First-principles data

DFT-r2SCAN predicts that Ca4MgS5 in Immm has a calculated density of 2.60 g cm⁻³, a signed distance to the hull of all other phases (positive above) of 28 meV/atom and a cohesive energy E_c of 4.76 eV per atom. r2SCAN+U gives Cu2O3Sr in No. 65 a calculated density of 5.50 g cm⁻³ and a signed distance to the hull of all other phases (positive above) of 10 meV/atom. DFT-r2SCAN predicts that AsInS4 in No. 82 has a calculated density of 3.33 g cm⁻³, a signed distance to the hull of all other phases (positive above) of 75 meV/atom and a cohesive energy E_c of 3.16 eV per atom. DFT-r2SCAN predicts that GaNi3Zn2 in No. 164 has a calculated density of 8.92 g cm⁻³, a signed distance to the hull of all other phases (positive above) of 5 meV/atom, a cohesive energy E_c of 3.60 eV per atom and a total DOS at the Fermi energy of 0.55 per eV per atom. r2SCAN+U gives CuO6Pt2Sr in No. 65 a calculated density of 8.76 g cm⁻³ and a signed distance to the hull of all other phases (positive above) of 43 meV/atom. DFT-r2SCAN predicts that IrSi3Tc in No. 33 has a calculated density of 8.88 g cm⁻³, a signed distance to the hull of all other phases (positive above) of 30 meV/atom and a cohesive energy E_c of 6.08 eV per atom. DFT-r2SCAN gives BaS9 in P1 a calculated density of 2.37 g cm⁻³, a signed distance to the hull of all other phases (positive above) of 40 meV/atom and a cohesive energy E_c of 3.34 eV per atom. r2SCAN+rVV10 predicts that BaO3Ta in No. 221 has a calculated density of 8.95 g cm⁻³, a signed distance to the hull of all other phases (positive above) of 30 meV/atom, a cohesive energy E_c of 7.04 eV per atom and a total DOS at the Fermi energy of 0.23 per eV per atom.